* Cs3F2O6TlV2 (space group P-3m1, #164): r2SCAN EST(h⁺) 1.20 eV, ε_STH − ε_VBM 2.50 eV
* Cs2LiYF6 (space group Fm-3m): r2SCAN EST(h⁺) 1.74 eV, ε_STH − ε_VBM 4.70 eV
* ScF3 (space group Pm-3m): r²SCAN+rVV10 EST(h⁺) 1.76 eV, ε_STH − ε_VBM 4.17 eV, hole hopping activation energy Ea 0.18 eV
* AlCl6Cs2Na (space group Fm-3m, #225): r²SCAN+rVV10 EST(h⁺) 0.71 eV, ε_STH − ε_VBM 2.25 eV
* thortveitite-type O7Si2Y2: r2SCAN EST(h⁺) 0.96 eV, ε_STH − ε_VBM 2.55 eV
* CaCs2F2H2 (space group I4/mmm, #139): r²SCAN+rVV10 EST(h⁺) 1.25 eV, ε_STH − ε_VBM 4.30 eV, hole hopping activation energy Ea 0.54 eV
* Be2F5Tl (space group P321, #150): r2SCAN EST(h⁺) 1.76 eV, ε_STH − ε_VBM 3.89 eV
* YBiO2Br2 (space group P21/m): r²SCAN+rVV10 EST(h⁺) 0.23 eV, ε_STH − ε_VBM 1.46 eV
* I6K5NaO18 (space group P3, #143): r2SCAN EST(h⁺) 0.15 eV, ε_STH − ε_VBM 1.65 eV
* F6Li2Ti (space group P-31m, #162): r2SCAN EST(h⁺) 1.86 eV, ε_STH − ε_VBM 4.15 eV, hole hopping activation energy Ea 0.18 eV
* HO2Sc (space group Cmc21, #36): r²SCAN+rVV10 EST(h⁺) 0.43 eV, ε_STH − ε_VBM 2.11 eV
* Br6In2NaY (space group P21/c, #14): r2SCAN EST(h⁺) 0.94 eV, ε_STH − ε_VBM 2.15 eV
* Cl4Cs2Zn (space group P21/m, #11): r²SCAN+rVV10 EST(h⁺) 0.81 eV, ε_STH − ε_VBM 2.45 eV
* pyrochlore Hf2La2O7 (space group Fd-3m, #227): r2SCAN EST(h⁺) 0.59 eV, ε_STH − ε_VBM 1.80 eV
* H2HfO6P2 (space group P21/c, #14): r²SCAN+rVV10 EST(h⁺) 0.79 eV, ε_STH − ε_VBM 2.17 eV
* LuO8P2Sc (space group I-4m2, #119): r2SCAN EST(h⁺) 0.51 eV, ε_STH − ε_VBM 1.56 eV
* Br4Cs2Mg (space group I4/mmm, #139): r²SCAN+rVV10 EST(h⁺) 0.69 eV, ε_STH − ε_VBM 2.09 eV, hole hopping activation energy Ea 0.23 eV
* Cl2CsI (space group R-3m, #166): r²SCAN+rVV10 EST(h⁺) 0.30 eV, ε_STH − ε_VBM 0.89 eV
* FNa2O2Sc (space group P-3m1, #164): r2SCAN EST(h⁺) 0.48 eV, ε_STH − ε_VBM 1.51 eV
* O7S2Ti (space group P3, #143): r²SCAN+rVV10 EST(h⁺) 1.21 eV, ε_STH − ε_VBM 2.48 eV
* sylvite (ClK): r²SCAN+rVV10 EST(h⁺) 0.80 eV, ε_STH − ε_VBM 2.84 eV, hole hopping activation energy Ea 0.24 eV
* Cs2F4Mg (space group I4/mmm, #139): r2SCAN EST(h⁺) 1.38 eV, ε_STH − ε_VBM 3.90 eV
* AsHO2 (space group Iba2, #45): r²SCAN+rVV10 EST(h⁺) 0.27 eV, ε_STH − ε_VBM 1.53 eV
* F8HgMgNa4 (space group P2/m, #10): r²SCAN+rVV10 EST(h⁺) 1.65 eV, ε_STH − ε_VBM 3.46 eV
* CaCl2SeSr (space group P3m1, #156): r²SCAN+rVV10 EST(h⁺) 0.33 eV, ε_STH − ε_VBM 1.26 eV, hole hopping activation energy Ea 0.02 eV
* In(SeO4)(OH) (space group Cc): r2SCAN EST(h⁺) 1.07 eV, ε_STH − ε_VBM 2.48 eV
* MgSeO3 (space group Pnma): r2SCAN EST(h⁺) 0.47 eV, ε_STH − ε_VBM 1.44 eV
* calcite-type AlBO3 (space group R-3c): r²SCAN+rVV10 EST(h⁺) 0.61 eV, ε_STH − ε_VBM 1.88 eV
* BaSr2SiO5 (space group I4/mcm): r2SCAN EST(h⁺) 0.51 eV, ε_STH − ε_VBM 1.59 eV
* AuIO2Sr2 (space group R-3m, #166): r2SCAN EST(h⁺) 0.54 eV, ε_STH − ε_VBM 1.31 eV